First-principles data

Ti(TeO3)2 (#14) by DFT (r2SCAN) → Bader partial charge averaged over Ti sites 2.41 e, Bader partial charge averaged over Te sites 2.42 e, Bader partial charge averaged over O sites -1.21 e
Ca6In2NF (#225) by DFT (r2SCAN) → Bader partial charge averaged over Ca sites 1.32 e, Bader partial charge averaged over In sites -2.46 e, Bader partial charge averaged over N sites -2.05 e, Bader partial charge averaged over F sites -0.95 e
C2H10As2N2O4 (#15) by r²SCAN+rVV10 → Bader partial charge averaged over C sites 0.33 e, Bader partial charge averaged over H sites 0.33 e, Bader partial charge averaged over As sites 1.75 e, Bader partial charge averaged over O sites -1.26 e, Bader partial charge averaged over N sites -1.22 e
Ca3Ni6Pd2Pt (#166) by DFT (r2SCAN) → Bader partial charge averaged over Ca sites 1.34 e, Bader partial charge averaged over Ni sites -0.27 e, Bader partial charge averaged over Pd sites -0.57 e, Bader partial charge averaged over Pt sites -1.27 e
CeGd2TaO7 (#63) by r²SCAN+U → Bader partial charge averaged over Ce sites 2.15 e, Bader partial charge averaged over Gd sites 2.17 e, Bader partial charge averaged over Ta sites 3.04 e, Bader partial charge averaged over O sites -1.36 e
Y2Pd3AlSi4 (#115) by DFT (r2SCAN) → Bader partial charge averaged over Y sites 1.75 e, Bader partial charge averaged over Pd sites -1.29 e, Bader partial charge averaged over Al sites 1.82 e, Bader partial charge averaged over Si sites -0.36 e
HfNi2Pt (#63) by DFT (r2SCAN) → Bader partial charge averaged over Hf sites 1.78 e, Bader partial charge averaged over Ni sites -0.28 e, Bader partial charge averaged over Pt sites -1.22 e
Tl3Pu2O7 (Cmmm) by r²SCAN+rVV10 → Bader partial charge averaged over Tl sites 0.76 e, Bader partial charge averaged over Pu sites 2.59 e, Bader partial charge averaged over O sites -1.06 e
C10H10BrClN2OS (#2) by r²SCAN+rVV10 → Bader partial charge averaged over C sites 0.26 e, Bader partial charge averaged over H sites 0.17 e, Bader partial charge averaged over O sites -1.22 e, Bader partial charge averaged over N sites -1.33 e, Bader partial charge averaged over S sites -0.01 e, Bader partial charge averaged over Br sites -0.09 e
Cu2AsS4 (I-42m) by DFT (r2SCAN) → Bader partial charge averaged over Cu sites 0.62 e, Bader partial charge averaged over As sites 1.09 e, Bader partial charge averaged over S sites -0.58 e
RhPt4 (#87) by DFT (r2SCAN) → Bader partial charge averaged over Rh sites 0.30 e, Bader partial charge averaged over Pt sites -0.08 e
RuRhPt6 (P4/mmm) by DFT (r2SCAN) → Bader partial charge averaged over Ru sites 0.58 e, Bader partial charge averaged over Rh sites 0.24 e, Bader partial charge averaged over Pt sites -0.14 e
MgAg2Ga2 (R-3m) by DFT (r2SCAN) → Bader partial charge averaged over Mg sites 1.58 e, Bader partial charge averaged over Ag sites -0.42 e, Bader partial charge averaged over Ga sites -0.37 e
Mg2NiGa6 (C2/m) by DFT (r2SCAN) → Bader partial charge averaged over Mg sites 1.59 e, Bader partial charge averaged over Ni sites -0.74 e, Bader partial charge averaged over Ga sites -0.41 e
Ag2ZnAlF7 (Imma) by DFT (r2SCAN) → Bader partial charge averaged over Ag sites 0.81 e, Bader partial charge averaged over Zn sites 1.54 e, Bader partial charge averaged over Al sites 2.64 e, Bader partial charge averaged over F sites -0.83 e
Ca2Ag15In2 (#166) by DFT (r2SCAN) → Bader partial charge averaged over Ca sites 1.47 e, Bader partial charge averaged over Ag sites -0.22 e, Bader partial charge averaged over In sites 0.20 e
Zr5Co2Au2 (#64) by DFT (r2SCAN) → Bader partial charge averaged over Zr sites 1.42 e, Bader partial charge averaged over Co sites -1.87 e, Bader partial charge averaged over Au sites -1.68 e
La2C2S (#15) by DFT (r2SCAN) → Bader partial charge averaged over La sites 1.75 e, Bader partial charge averaged over C sites -1.03 e, Bader partial charge averaged over S sites -1.44 e
Ta2Co3Ga (#194) by DFT (r2SCAN) → Bader partial charge averaged over Ta sites 0.84 e, Bader partial charge averaged over Co sites -0.42 e, Bader partial charge averaged over Ga sites -0.41 e
InBrF2 (#12) by r²SCAN+rVV10 → Bader partial charge averaged over In sites 1.96 e, Bader partial charge averaged over Br sites -0.46 e, Bader partial charge averaged over F sites -0.75 e
SrCu2GeS4 (#121) by DFT (r2SCAN) → Bader partial charge averaged over Sr sites 1.57 e, Bader partial charge averaged over Cu sites 0.51 e, Bader partial charge averaged over Ge sites 1.41 e, Bader partial charge averaged over S sites -1.00 e
Sr10(AsO4)6S (#147) by DFT (r2SCAN) → Bader partial charge averaged over Sr sites 1.66 e, Bader partial charge averaged over As sites 2.78 e, Bader partial charge averaged over O sites -1.33 e, Bader partial charge averaged over S sites -1.52 e
Ta4GaGe (P4/mcc) by DFT (r2SCAN) → Bader partial charge averaged over Ta sites 0.63 e, Bader partial charge averaged over Ga sites -1.18 e, Bader partial charge averaged over Ge sites -1.34 e
Mn6Co5Ir (#71) by DFT (r2SCAN) → Bader partial charge averaged over Mn sites 0.56 e, Bader partial charge averaged over Co sites -0.40 e, Bader partial charge averaged over Ir sites -1.33 e
Na2PuSe3 (#12) by r²SCAN+rVV10 → Bader partial charge averaged over Na sites 0.86 e, Bader partial charge averaged over Pu sites 1.84 e, Bader partial charge averaged over Se sites -1.18 e
Hf4AlBi2 (#140) by DFT (r2SCAN) → Bader partial charge averaged over Hf sites 0.91 e, Bader partial charge averaged over Al sites -1.19 e, Bader partial charge averaged over Bi sites -1.22 e
Cu2Ag2AuZn2 (C2/m) by DFT (r2SCAN) → Bader partial charge averaged over Cu sites 0.05 e, Bader partial charge averaged over Ag sites -0.13 e, Bader partial charge averaged over Au sites -0.67 e, Bader partial charge averaged over Zn sites 0.41 e
KSrCrBr6 (#163) by r²SCAN+U+rVV10 → Bader partial charge averaged over K sites 0.85 e, Bader partial charge averaged over Sr sites 1.59 e, Bader partial charge averaged over Cr sites 1.52 e, Bader partial charge averaged over Br sites -0.66 e
VRh6Sn (P4/mmm) by DFT (r2SCAN) → Bader partial charge averaged over V sites 1.32 e, Bader partial charge averaged over Rh sites -0.36 e, Bader partial charge averaged over Sn sites 0.87 e
AgHgUBr6 (#163) by r²SCAN+rVV10 → Bader partial charge averaged over Ag sites 0.53 e, Bader partial charge averaged over Hg sites 0.71 e, Bader partial charge averaged over U sites 2.08 e, Bader partial charge averaged over Br sites -0.55 e
LaGaSn (Cc) by DFT (r2SCAN) → Bader partial charge averaged over La sites 1.41 e, Bader partial charge averaged over Ga sites -0.54 e, Bader partial charge averaged over Sn sites -0.87 e
BaLaIn (#129) by DFT (r2SCAN) → Bader partial charge averaged over Ba sites 1.08 e, Bader partial charge averaged over La sites 0.94 e, Bader partial charge averaged over In sites -2.03 e